DFT results

[DD-PBE0 on HSE06 geometries] monoclinic gallium oxide, Ga-site Ca adjacent to a missing Ga atom (Ca_Ga–v_Ga), charge -1, spin 1/2, on the Ga site with 4 O at a mean 1.84 Å and the Ga site with 6 O at a mean 2.00 Å, about C1 symmetry, nucleus: Ga with 4 O at 1.80 to 1.97 Å, 2.71 Å from the atom with the most spin (remark: the isotropic part lacks core polarization): A_iso(⁶⁹Ga) = -43.0 MHz, ⁶⁹Ga anisotropic hyperfine parameter b (A∥ = a + 2b) = -1.58 MHz
[DD-PBE0 on HSE06 geometries] wurtzite gallium nitride (space group P6_3mc), Ga-site Li adjacent to a F interstitial (Li_Ga–F_i), charge -2, spin 1/2, about Cs symmetry, nucleus: Ga with 4 N at 1.93 to 1.98 Å, 1.93 Å from the atom with the most spin, mean of 2 alike (remark: the isotropic part lacks core polarization): A_iso(⁶⁹Ga) = -74.0 MHz, ⁶⁹Ga anisotropic hyperfine parameter b (A∥ = a + 2b) = -1.55 MHz